Calculated properties

| crystal | symmetry | case | experiment | functional | remark | result |
|---|---|---|---|---|---|---|
| berndtite (tin disulfide) | P-3m1, #164 | - | - | DFT-LDA | - | volume 22 Å3/atom |
| Al2MnCu(110) slab | P4/mmm, #123 | 8.0-Å-thick slab | - | optB88-vdW | - | magnetic moment per atom 0.7 μB/atom |
| NaLiSc4Au2O8 | P-1 | - | - | SevenNet-l3i5 (machine-learned potential) | - | volume 14 Å3/atom |
| Ti2AgCu(110) slab | P4mm, #99 | 6.7-Å-thick slab | - | GGA-PBEsol | - | mean nearest-neighbor separation 2.606 angstrom; slab thickness d between the centres of the outermost atoms 4.545 angstrom; min. internuclear distance 2.487 angstrom |
| Pt2SSe3 | Cm, #8 | neutral S vacancy (V_S), simulation box of 36 atoms | - | GGA-PBEsol | - | density of states within about 0.4 eV of the Fermi energy 0.283 states/eV per atom |
| In4GaP4As | Cm, #8 | substitutional Se impurity at the P site (Se_P) (site 1 of 4), 1 in every 12 substituted | - | DFT-LDA | doubtful: it includes the strain energy of another functional's geometry | substitution energy E_sub 0.1 eV |
| In3GaAs4(010) slab | Cm, #8 | 6.3-Å-thick slab | - | GGA-PBEsol | - | mean nearest-neighbor separation 2.542 angstrom; slab thickness d between the centres of the outermost atoms 4.843 angstrom; min. internuclear distance 2.430 angstrom |
| CsKSnCl6(110) slab | F-43m, #216 | 7.4-Å-thick slab | - | PBE0@PBE | - | computed lowest direct bandgap 4.879 eV |
| WMo2Si6(001) slab | C222, #21 | 6.6-Å-thick slab | - | r²SCAN+rVV10+SOC | - | WF 4.3 eV |
| ZrTi3Ge4Si4 | C222 | - | - | r²SCAN+rVV10+SOC | - | density of states within about 0.4 eV of the Fermi energy 0.328 states/eV per atom |
| CaMgGe | F-43m | - | - | r²SCAN | - | bulk modulus K 45 GPa |
| Zr4Al2CN | P-3m1 | - | - | LAK | - | density of states within about 0.4 eV of the Fermi energy 0.343 states/eV per atom |
| ReRu3 | P6_3/mmc, #194 | - | - | RPBE | - | computed bandgap 0.0 eV |
| HfSnS4 | P-3m1 | V substituting for Sn, 1 in 4 | - | PBE+D3(BJ) | - | lattice parameter a 3.608 angstrom; lattice parameter c 11.43 angstrom; average bond length at the dopant site (6 nearest neighbors) 2.411 angstrom; relative variation of the volume per atom -2.995 % |
| fluorite europium(II) fluoride | - | - | formation enthalpy = -1188 kJ/mol | GGA-PBEsol | - | formation energy from the elements -3.8 eV/atom |
| PtPdSi | Amm2, #38 | neutral Pd-on-Pt antisite (Pd_Pt) (4-fold site), simulation box of 36 atoms | - | r²SCAN+rVV10 | - | density of states within about 0.4 eV of the Fermi energy 0.193 states/eV per atom |
| Ge3Si3N8 | P-6 | neutral Ge interstitial, 28-atom cell | - | GGA-PBEsol | - | maximum host-atom displacement 0.080 angstrom |
| TiNbCo4 | F-43m, #216 | - | - | GGA-PBEsol | - | density of states within about 0.4 eV of the Fermi energy 1.438 states/eV per atom; electron spin polarization in an energy window around EF -10.15 %; max. atomic spin moment ms 0.423 Bohr magnetons |
| LiGe2N3 | Cmc2_1, #36 | substitutional In impurity at the Ge site (In_Ge), 1 in every 12 substituted | - | r²SCAN | - | lattice parameter a 9.634 angstrom; lattice parameter b 5.569 angstrom; lattice parameter c 5.090 angstrom; average bond length at the dopant site (4 nearest neighbors) 2.090 angstrom; relative variation of the volume per atom 2.881 % |
| In3Al2GaP3As3(010) slab | Cm, #8 | 12.3-Å-thick slab | - | PBE0@PBE | - | valence band maximum below the vacuum level 6.0 eV |
| InAlO3 | R32, #155 | neutral In vacancy (V_In), 40-atom cell, μi = μi(pure element) | - | WC | doubtful: it includes the strain energy of another functional's geometry | formation energy 7.3 eV |
| PbGe | F-43m, #216 | neutral Pb vacancy (V_Pb), simulation box of 32 atoms | - | vdW-DF-cx | doubtful | density of states within about 0.4 eV of the Fermi energy 0.427 states/eV per atom |
| Ge5C3 | P-43m | - | - | PW91 | - | bulk modulus K 105 GPa |
| orthorhombic InS | Pnnm | (001) surface, 5.9 Å film | - | GGA-PBE | - | electron affinity χ 4.5 eV |
| ZrW2TiSi4 | Pmm2, #25 | - | - | DFT-LDA | - | density of states within about 0.4 eV of the Fermi energy 0.523 states/eV per atom |
| Ta2Mo2O11 | R-3m | - | - | MACE-MPA-0+D3(BJ) (machine-learned potential) | - | volume 17 Å3/atom |
| Li6VBr8 | I4/mmm, #139 | substitutional S impurity at the Br site (S_Br) (6-fold site), 1 in every 16 substituted | - | DFT-LDA | - | total magnetization of the cell 5 Bohr magnetons; max. atomic spin moment ms 2.142 Bohr magnetons |
| ZrTe2 | P-3m1 | sheet, 1 layer | - | DFT-LDA | doubtful: it includes the strain energy of another functional's geometry | formation energy from the elements -0.8 eV/atom |
| FeNi2(110) slab | I4/mmm, #139 | 3.6-Å-thick slab | - | GGA-PBE | - | magnetic moment per atom 1.5 μB/atom |
| B2NP(11-20) slab | R3m, #160 | 5.8-Å-thick slab | - | GGA-PBEsol | - | surface energy γ 0.2 J/m2 |
| VNbC2 | R-3m, #166 | - | - | GGA-PBE | - | density of states within about 0.2 eV of the Fermi energy 0.450 states/eV per atom; mean Fermi speed 4.683 10⁵ m/s |
| M'-yttrium tantalate(010) slab | - | 5.5-Å-thick slab | - | SevenNet-0 (machine-learned potential) | - | surface energy γ 0.6 J/m2 |